DFT results

[DFT-r2SCAN] trigonal RhKRb₂Cl₆ in P3̄m1: V/N = 33 Å³/atom
[DFT-PBEsol] cubic Al₂Pd in Fm3̄m, (110) facet, 14.6 Å film: N(E) within ~0.2 eV of E_F = 0.406 states/eV per atom
[DFT-PBEsol] monoclinic AlGa₆P₃As₄ in Cm, neutral vacant P site (site 1 of 3), 42-atom cell: calculated HOMO-LUMO energy gap ΔE_HL = 0.000 eV
[DFT-PBEsol] HfPdCuGa in F-43m: bulk elastic modulus = 161 GPa
[PET-MAD-S 1.6+D3(BJ) (machine-learned potential)] monoclinic AuRbSeS₂ in C2/c: bulk elastic modulus = 18 GPa
[HSE12s] monoclinic Ta₃Zr₅C₄ in Cm: N(E) within ~0.4 eV of E_F = 0.466 states/eV per atom
[DFT-HSE06] monoclinic ordered Cd₀.₈Hg₀.₂Te in Cm: lattice parameter along the a axis = 15.39 Å, b = 4.644 Å, cell parameter along the c axis = 11.37 Å, crystallographic density D_x = 6.053 g/cm³, average nearest-neighbor distance = 2.841 Å, lattice parameter β (conventional cell) = 119.5 °
[SG4] monoclinic MgCa₅Te₆ in C2/m (remark: doubtful: it includes the strain energy of another functional's geometry): E_form = -1.4 eV per atom
[DFT-r2SCAN] monoclinic Zn₂MgTe₃ in Cc, Br-on-Te substitution (site 3 of 3), 1 in 18: energy of substitution = 1.2 eV
[r2SCAN+D3(BJ)] γ-Nb₄N₃, Mg-on-Nb substitution (5-fold site), 5% Mg: N(E) within ~0.4 eV of E_F = 0.382 states/eV per atom
[DFT-HSE06] UWB4 in Cmmm, Zr substituting for U, 1 in 4 (remark: doubtful: it includes the strain energy of another functional's geometry): energy of substitution = 0.3 eV
[PET-MAD-S 1.6 (machine-learned potential)] trigonal ordered In₀.₇₅Al₀.₂₅As₀.₂₅Sb₀.₇₅ in P3m1, Zn-on-Al substitution, 1 in 4: energy of substitution = 0.4 eV